Crystal	Space group	System	Theory	Remark	⁶⁹Ga principal hyperfine coupling constant (smallest in magnitude) [MHz]	Middle principal value of A(⁶⁹Ga) by magnitude [MHz]	⁶⁹Ga A-tensor eigenvalue of largest magnitude [MHz]
wurtzite GaN	P63mc	Rh on Ga's site, charge +1, spin 1/2, about C1 symmetry, nucleus: Ga with 4 N at 1.93 to 1.94 Å, 3.27 Å from the atom with the most spin	HSE06	the isotropic part lacks core polarization	13.1	15.5	26.2